DFT results

Q: What does DFT-r2SCAN give for Ti₇C₂N₅ (space group C2/m) (C2/m chemical order, 48% hetero-pairs) (remark: doubtful: it includes the strain energy of another functional's geometry)?
A: The relative energy vs. the C2/m ordering with 52% heteroatomic pairs is 3.389 meV atom⁻¹.